First-principles data

Within r2SCAN+SOC, AlIn<sub>2</sub>LuSSe<sub>5</sub> in No. 1 is found to have an E<sub>mix</sub> (ref. In<sub>2</sub>LuAlS<sub>6</sub> and In<sub>2</sub>LuAlSe<sub>6</sub>, both R3) of 0.560 meV atom⁻¹.